Crystal  Space group  Case  Method  Formation energy [eV]
orthorhombic CsDy<sub>2</sub>Ag<sub>3</sub>Te<sub>5</sub>  Cmcm  V<sub>Te</sub><sup>×</sup> defect, under tellurium-rich conditions  r2SCAN+rVV10  2.2